{"compound": "amorphous InGaZnO4 quenched at 270 K/ps", "system": "O atom (bonded to 1 In, 1 Ga and 2 Zn; 2.78 Å from the defect) at an O vacancy holding two H (charge +2; as one H on metal and a hydroxyl; the missing O was bonded to 1 In, 1 Ga and 2 Zn; nearest metals Ga at 1.8 Å, Zn at 2.1 Å, In at 2.3 Å, Zn at 2.5 Å and Zn at 3.3 Å)", "method": "HSE06 on r2SCAN geometries", "remark": "such values missed their lab check; a learned potential made the glass; the sign means little, as η is near 1", "oxygen-17 quadrupolar coupling C_Q [MHz]": 3.11}
{"compound": "amorphous multicomponent oxide with In, Ga and Zn cations in a mole ratio of 1:3:6", "system": "O atom (bonded to 2 Ga and 1 Zn; 2.86 Å from the defect) at an O vacancy holding two H (charge +2; as one H on metal and a hydroxyl; the missing O was bonded to 1 In, 1 Ga and 1 Zn; nearest metals Ga at 2.1 Å, Zn at 2.5 Å, In at 2.7 Å, Zn at 3.3 Å and Ga at 3.5 Å)", "method": "r2SCAN", "remark": "such values missed their lab check; a learned potential made the glass", "oxygen-17 quadrupolar coupling C_Q [MHz]": 4.83, "η (EFG)": 0.47}
{"compound": "amorphous In-Zn-O with In:Zn = 5:1", "system": "O atom (bonded to 2 In and 2 Zn at 1.95 to 2.19 Å), quenched structure 2, no defects", "method": "r2SCAN with semicore states", "remark": "such values missed their lab check; a learned potential made the glass", "oxygen-17 quadrupolar coupling C_Q [MHz]": 2.26}
{"compound": "amorphous multicomponent oxide with In, Ga and Zn cations in a mole ratio of 2:1:1", "system": "O atom (bonded to 2 In, 1 Ga and 1 Zn; 3.01 Å from the defect) at an O vacancy holding one H (charge -1; as H on metal; the missing O was bonded to 1 Ga and 2 Zn; nearest metals Zn at 1.6 Å, Ga at 1.6 Å, Zn at 2.2 Å, Zn at 2.6 Å and In at 3.3 Å)", "method": "HSE06 on r2SCAN geometries", "remark": "such values missed their lab check; a learned potential made the glass; the structure isn't a minimum in HSE06; it may ionize in a larger cell; metals trap two of the electrons, and in HSE06 such forms are almost never as stable as charge +1", "oxygen-17 quadrupolar coupling C_Q [MHz]": 2.81}
{"compound": "amorphous Ga2O3", "system": "O atom (bonded to 3 Ga at 1.86 to 1.89 Å), defect-free, quenched sample 3", "method": "r2SCAN", "remark": "such values missed their lab check; a learned potential made the glass", "oxygen-17 quadrupolar coupling C_Q [MHz]": 5.40, "η (EFG)": 0.53}
{"compound": "a-In2O3", "system": "O atom (bonded to 3 In; 2.75 Å from the defect) at an O vacancy holding one H (charge -1; as H on metal; the missing O was bonded to 3 In; nearest metals In at 1.4 Å, In at 1.9 Å, In at 2.3 Å, In at 3.1 Å and In at 3.8 Å)", "method": "HSE06 on r2SCAN geometries", "remark": "such values missed their lab check; a learned potential made the glass; metals trap two of the electrons, and in HSE06 such forms are almost never as stable as charge +1", "oxygen-17 quadrupolar coupling C_Q [MHz]": 4.47}
{"compound": "amorphous Ga-Zn-O with Ga:Zn = 1:5", "system": "O atom (bonded to 2 Ga and 1 Zn at 1.84 to 1.93 Å), quenched structure 2, no defects", "method": "r2SCAN", "remark": "such values missed their lab check; a learned potential made the glass", "oxygen-17 quadrupolar coupling C_Q [MHz]": 5.34, "η (EFG)": 0.56}
{"compound": "amorphous multicomponent oxide with In, Ga and Zn cations in a mole ratio of 2:1:2", "system": "O atom (bonded to 1 In and 3 Zn; 2.84 Å from the defect) at interstitial H (charge -1; as a hydroxyl; nearest metals In at 2.6 Å, In at 2.6 Å, Zn at 2.7 Å, Zn at 2.8 Å and Zn at 3.0 Å)", "method": "LAK on r2SCAN geometries", "remark": "such values missed their lab check; a learned potential made the glass; it may ionize in a larger cell; metals trap two of the electrons, and in HSE06 such forms are almost never as stable as charge +1; includes a lasting rearrangement of the glass", "oxygen-17 quadrupolar coupling C_Q [MHz]": -2.85}
{"compound": "amorphous multicomponent oxide with In, Ga and Zn cations in a mole ratio of 5:1:3", "system": "O atom (bonded to 2 In and 2 Zn; 2.39 Å from the defect) at interstitial H (charge -1; as H on metal; nearest metals In at 1.8 Å, In at 2.1 Å, Zn at 2.3 Å, In at 3.2 Å and In at 3.3 Å)", "method": "HSE06 on r2SCAN geometries", "remark": "such values missed their lab check; a learned potential made the glass; usually not the lowest form at this charge; includes a lasting rearrangement of the glass", "oxygen-17 quadrupolar coupling C_Q [MHz]": 2.02}
{"compound": "amorphous In-Ga-Zn oxide (In:Ga:Zn = 3:1:1)", "system": "O atom (bonded to 1 In and 2 Ga; 3.53 Å from the defect) at interstitial H (charge -1; as a hydroxyl; nearest metals Zn at 2.3 Å, Zn at 2.5 Å, In at 2.5 Å, In at 2.8 Å and Ga at 3.0 Å)", "method": "LAK on r2SCAN geometries", "remark": "such values missed their lab check; a learned potential made the glass; metals trap two of the electrons, and in HSE06 such forms are almost never as stable as charge +1; includes a lasting rearrangement of the glass", "oxygen-17 quadrupolar coupling C_Q [MHz]": 5.56}
{"compound": "amorphous In-Ga-Zn oxide (In:Ga:Zn = 1:3:2)", "system": "O atom (bonded to 2 Ga and 2 Zn at 1.82 to 2.41 Å), defect-free, quenched sample 2", "method": "r2SCAN with semicore states", "remark": "such values missed their lab check; a learned potential made the glass", "oxygen-17 quadrupolar coupling C_Q [MHz]": -3.94}